BEEF-vdW predicts that the (100) surface of SrMgAgSn2 [I-4m2] (9.2 Å film) has a work function of 3.76 eV.
r²SCAN+D3(BJ) predicts that a neutral sulfur vacancy (V_{S}) in ordered SnS0.5Se1.5 [No. 31] (24-atom supercell, elemental reference states) has a formation energy of 1.83 eV.
HLE17 gives Sr2Mg4InGe3 [No. 115] a density of states within about 0.4 eV of the Fermi level of 0.259 states/eV per atom.
r²SCAN predicts that a slab cut parallel to the (11-20) plane of Mg2YAs2 (thickness ≈ 11 Å, indices referred to the ordered cell, Cd substituted for the outermost Mg) has a density of states within about 0.2 eV of the Fermi level of 0.297 states/eV per atom.